Task: estimate the HSE06 hybrid DFT result for CaAl2SeTe3 in P1.
Answer: electron effective mass 0.62 electron masses

Q: What does r2SCAN+rVV10 give for Cd₆S₃Se₂Te in P3m1, #156?
A: The electron effective mass is 0.11 electron masses.

Task: estimate the r2SCAN+D3(BJ)-ATM result for Al2Ga2GeO8 in C2/m.
Answer: electron effective mass 0.34 electron masses

Task: estimate the DFT (PBEsol) result for SrIn₂PbCl₆ in R3, #146.
Answer: electron effective mass 1.30 electron masses

Q: What does rev-vdW-DF2 give for Rb₂TlTaSe₄ in I-42m, #121?
A: The electron effective mass is 1.01 electron masses.

Q: What does BEEF-vdW give for ordered In₀.₈Al₀.₂P₀.₈Sb₀.₂ in Imm2, #44?
A: The electron effective mass is 0.05 electron masses.

Task: estimate the TM result for SrZrAs2O8 in C2/m (remark: doubtful).
Answer: electron effective mass 0.97 electron masses

Task: estimate the r2SCAN meta-GGA result for AcInS₂ in P2₁/m, #11 (remark: doubtful).
Answer: electron effective mass 0.55 electron masses

Task: estimate the DFT (PBEsol) result for Mg₂ZnBN₃ in P6₃/mmc, #194.
Answer: electron effective mass 0.22 electron masses

Q: What does DFT (PBEsol) give for ordered Sn₀.₇₅Si₀.₂₅O₂ in P3, #143?
A: The electron effective mass is 0.48 electron masses.

Q: What does r2SCAN meta-GGA give for BiScS₃ in P2₁/m, #11?
A: The electron effective mass is 1.01 electron masses.

Task: estimate the DFT (PBEsol) result for ordered Ba₀.₆Sr₀.₂Ca₀.₂O in Cm, #8.
Answer: electron effective mass 0.59 electron masses